Computed values

A N–La defect pair (N_{O}–La_{Hf}) in ordered Hf0.5Zr0.5O2 in Pc, #7 (polar orthorhombic phase, Hf and Zr in alternate (001) planes, charge +2, on the O site with 2 Hf at 2.12 to 2.24 Å and 2 Zr at 2.15 to 2.26 Å) was studied in r2SCAN meta-GGA, where its Bader charge of O (one atom 3.8 Å from the defect's centre) equals -1.30 e, its Bader charge of O (one atom 4.3 Å from the defect's centre) equals -1.30 e, its Bader charge of O (one atom 4.7 Å from the defect's centre) equals -1.34 e, its Bader charge of Zr (one atom 4.8 Å from the defect's centre) equals 2.68 e, its Bader charge of O (one atom 5.0 Å from the defect's centre) equals -1.35 e and its Bader charge of O (one atom 5.1 Å from the defect's centre) equals -1.31 e.

A surface O atom (bonded to O and 3 Hf; 3.6 Å below the adsorbate-free surface's top heavy atom; one of 2 alike) beside reacted XeF2 (split into Xe (with no bond to the surface) and 2 × F (on Hf)) on a-HfO2 (6.7 F/nm²) (coverage 0.84 per nm²) was studied in r²SCAN on r²SCAN+rVV10 geometries (remark: one small patch, and a learned potential made the glass; the surface is metastable, as it has a lower form; other products may be lower), where its Bader charge of O (ground state) equals -0.66 e and its range of the initial-state O 1s shifts over the like atoms (highest less lowest) equals 0.27 eV.